## InAlP2 (P-4m2) doped with zinc to 3.4×10²⁰ cm⁻³ (3.12% of the aluminum sites), ordered alloy, periodic array of neutral dopants, at the undoped r2SCAN lattice, site symmetry -42m
DFT-r2SCAN results
remark: not checked against measurements
interatomic distance from Zn averaged over its first nearest neighbors (1NN): 2.392 Å
Zn off-centering distance: 0.00 Å
mean NN distance dNN of the replaced atom (undoped host): 2.389 Å